## splitting of Zn(C₂H₅)₂* into Zn(C₂H₅)* and C₂H₅* on the (110) face of molybdenum with preadsorbed chlorine at 8.0 × 10¹⁴ cm⁻², 1.12 nm² cell
harmonic transition-state theory on rev-vdW-DF2 results
remark: this method missed its lab check on clean surfaces' barriers; the layer rearranges into a higher form than its reference, and a lower one may exist; the saddle has no imaginary mode on a rigid slab; may be too fast, as any rise to the separated fragments isn't counted
log10 of the forward rate constant in s⁻¹ (200 °C): 10.1
log10 of the forward rate constant in s⁻¹ (300 °C): 10.6
log10 of the forward rate constant in s⁻¹ (400 °C): 11.0